DFT results

wurtzite AlN [P63mc], Ca on Al's site next to Mg on Al's site, in its lowest form at each charge by DD-r2SCAN (remark: not checked against measurements) -> ΔV$_{rel}$ (q = -1, E$_{F}$ = E$_{V}$) 16.7 Å³, defect relaxation volume in charge state -1 at E$_{F}$ = E$_{CBM}$ 9.7 Å³, slope of defect formation energy vs. (001) biaxial tensile strain, charge state -1, Fermi level at VBM -537 meV/%, strain sensitivity of the defect formation energy under [100] uniaxial tensile stress, signed minimum over orientations (q = -1, Fermi level at VBM) -192 meV/%, strain coefficient of the formation energy (tension positive) for uniaxial loading along [100] with free lateral relaxation, most positive over orientations, charge -1, Fermi level at E$_{V}$ -191 meV/%
Σ13 (001) twist grain boundary in fcc Ir by r2SCAN + Landauer transport (remark: this method missed its lab check) -> resistance-area product 0.620 fΩ m², mean reflection coefficient for electrons 55.7 %, conductance per area from the Landauer formula 0.8981 ×10¹⁵ S/m²
AlAs (F-43m) with Te on 1.56% of the As sites (3.4×10²⁰ cm⁻³), periodic array of neutral dopants, at the undoped r2SCAN lattice, no spin-orbit coupling by LAK on r2SCAN geometries (remark: not checked against measurements) -> theoretical band gap of the pristine host 2.168 eV
Si–Si bond-breaking reaction of OH⁻ with SiH$_{3}$-SiH$_{3}$, a cluster model for silicon, in water, associative pathway, 6 additional explicit waters, etchant concentration 1 mol/L by LC-ωPBE-D3(BJ)/SMD//B3LYP-D4 (remark: this method missed its lab check) -> Gibbs energy of activation at 25 °C taken as the largest increase from the reactants or any preceding minimum 58.7 kJ mol⁻¹, log10 of the per-bond transition state theory rate in s⁻¹ at 25 °C in 1 M etchant 2.5
CHCHCH* → C$_{2}$H$_{2}$* + CH* on Al-terminated Ni$_{2}$Al$_{3}$(10$\bar{1}$1) by harmonic transition-state theory on RPBE//rev-vdW-DF2 (remark: a much lower path may exist) -> log10 of the rate constant of the forward reaction in s⁻¹ at 200 °C -2.5, log10 of the rate constant of the forward reaction in s⁻¹ at 300 °C 0.2, log10 of the rate constant of the forward reaction in s⁻¹ at 400 °C 2.1, log10 of the site-normalized backward rate constant in s⁻¹ at unit coverages, 300 °C -5.8
a-Si$_{2}$N$_{2}$O with 1.7 NH$_{2}$/nm², 3.4 OH/nm² and 3.4 NH/nm², surface Si atom (bonded to O and N, and to 2 O of the adsorbate; 1.6 Å below the adsorbate-free surface's top heavy atom) beside reacted RuO4 (turned into H2NO4Ru (with NH2 from the slab, on Si)), coverage = 0.85/nm2 by r2SCAN on r2SCAN+rVV10 geometries (remark: one small patch, and a learned potential made the glass; the surface is metastable, as it has a lower form; other products may be lower) -> ground-state Bader charge of Si 3.17 e
amorphous In-Ga-Zn-O (In:Ga:Zn = 1:3:6), O atom (neighbours Ga at 1.85 Å (which has 4 O), Zn at 1.90 Å (4 O), Zn at 1.91 Å (4 O)), pristine, quenched model 6, 1 eV broadening, energies calibrated against the measured ZnO peak by LAK with a full core hole on r2SCAN geometries (remark: not checked against measurements; a learned potential made the glass) -> cross section at the 1st of 2 maxima in the O K-edge NEXAFS spectrum 1.17 Mb, O K-edge absorption cross section at the 2nd of 2 peaks 0.39 Mb
amorphous In-Zn-O with In:Zn = 1:2, In atom (bonded to 5 O at 2.05 to 2.24 Å), no defects, quench #4 by DFT (r2SCAN) (remark: such values missed their lab check, which had only other elements; a learned potential made the glass) -> C_Q(¹¹⁵In) -132 MHz, asymmetry parameter of the nuclear quadrupole interaction 0.71